Computed values

r2SCAN gives YNi$_{2}$Ge$_{3}$ in I4/mmm a Re(ε) at 633 nm of -1.4 and an Im(ε) at 633 nm of 15.

r2SCAN predicts that RhPd$_{2}$Cu$_{9}$ in P4/mmm has a σ$_{abs}$/V for a small spherical nanoparticle in water at λ = 400–700 nm of 18 μm²/μm³ and a σ$_{abs}$/V for a small spherical nanoparticle in water at λ = 700–1350 nm of 4.9 μm²/μm³.